Computed values

With PBEsol, we obtain for orthorhombic Pd2GeSi (Pmn2_1, #31) an electronic density of states near the Fermi level (within about 0.2 eV) of 0.260 states/eV per atom.
With MACE-MPA-0 (machine-learned potential), we obtain for trigonal MgHg3S2O2 (P3m1, #156) an elastic stiffness constant C44 of 10.04 GPa, a maximum zone-centre phonon frequency ω_max of the modelled cell of 426.2 1/cm, a Poisson's ratio νH in the Hill approximation of 0.387, an aggregate compressional wave velocity VP of 3.224 km s⁻¹, a polycrystalline shear wave velocity of 1.382 km s⁻¹ and a θD from elastic constants of 169.1 K.
Calculations on tetragonal PbTiO3 (P4mm, #99) with PBEsol yield a maximum zone-centre phonon frequency ω_max of the modelled cell of 809.1 1/cm.
Calculations on Al-site Hg (Hg_Al) (site 2 of 2) in D022 TiAl3 (on 1 of 27 sublattice sites) with PBEsol yield a substitutional energy of 0.80 eV.
Calculations on the (10-10) surface of Zr3CN2 (P-3m1) (5.6 Å film) with PBEsol yield a WF of 3.57 eV.
With PBEsol, we obtain for the (110) surface of CoCuAl (I4mm) (8.0 Å film) an average nearest-neighbour interatomic distance of 2.391 Å, a vertical distance between the film's topmost and bottommost nuclei of 6.211 Å and a minimum nearest-neighbour distance of 2.324 Å.
With r2SCAN+D3(BJ), we obtain for trigonal In3GaTeSe3 (P3m1, #156) an a of 4.030 Å and a lattice constant c of 16.95 Å.
With r2SCAN+D3(BJ), we obtain for an ultrathin sheet of monoclinic BiSb3Se6 (Cm, #8) (N = 2 layers) a calculated minimum vertical band gap of 0.601 eV.
Calculations on Na-site Pb (Pb_Na) in rhombohedral NaLiTa2O6 (R3, #146) (on 1 of 4 sublattice sites) with LDA (remark: doubtful: it includes the strain energy of another functional's geometry) yield a substitutional energy of 3.27 eV.
Calculations on tetragonal TiAg (100) (P4/nmm, #129) (5.7 Å thick film) with optB86b-vdW (remark: doubtful: it includes the strain energy of another functional's geometry) yield a surface energy σ of 1.88 J m⁻².
With RPBE, we obtain for orthorhombic AgAlO2 (010) (10.3 Å thick film) a conduction band minimum below the vacuum level of 4.82 eV.
With LDA, we obtain for rhombohedral Ga3Al2As2Sb3 (11-20) (R3m, #160) (8.5 Å thick film) an IP of 4.94 eV.